Within HISS, LaPtAsO6 (space group #149) (in the LaPtSbO6 lattice) is found to have a calculated minimum direct energy gap of 4.904 eV. Within GFN1-xTB (tight binding), Ge5Si (space group #119) ((001)-plane biaxial strain: +1.6%, cell clamped out of plane) (remark: doubtful: the gap is so narrow that the bands may be crossed or inverted) is found to have a calculated minimum direct energy gap of 0.058 eV. Within PBEsol, KNa3Te2 (space group P-4m2) (on the lattice of KNa3Se2) is found to have a calculated minimum direct energy gap of 2.504 eV. Sc6WO12 (space group R-3) was studied in HLE16, where its calculated minimum direct energy gap equals 3.154 eV.